Calculated properties

ordered PbHgSe0.5Te1.5 [P-4m2] was studied in HSE06, where its formation energy per atom equals -0.23 eV/atom.

Ba3Tl2O6 [I4/mmm] was studied in GGA-PBEsol, where its formation energy per atom equals -1.85 eV/atom.